When the band of the symmetric Al-C stretch of CH3 bonded to Al (the lower in wavenumber of 2 such; one mode per cell) at the reacting site after the step O-SiMe3* + Al2Me6 → O-Al2Me5* + SiMe4 (earlier: SiMe3(NMe2) binds at O-H and loses NMe2 as HNMe2) on α-cristobalite SiO2(101) surface with 4.9 single silanol groups per nm² (lateral cell size 1.6 nm²) is calculated with PBEsol (remark: not checked against measurements; the product may have lower forms; less sure, as it couples to atoms that were held), the infrared intensity (per cell, field normal to the surface) is 1.3 km/mol. When the band of the twist of CH2 bonded to C and N (mixed with the rock of CH3 bonded to C; one mode per cell) at the reacting site after the step N-Hf(NH2)(NEtMe)2* + NH3 → N-Hf(NH2)2(NEtMe)* + HNEtMe (earlier: Hf(NEtMe)4 binds at N-H and loses NEtMe as HNEtMe, then NH3 replaces the grafted group's NEtMe with NH2, releasing HNEtMe) on NH2/NH-terminated β-Si3N4(0001) (6.0 NH2 nm⁻², 6.0 NH nm⁻²) (lateral cell size 1.5 nm²) is calculated with r²SCAN+rVV10 (remark: not checked against measurements; the product may have lower forms), the infrared intensity (per cell, field normal to the surface) is 0.0 km/mol.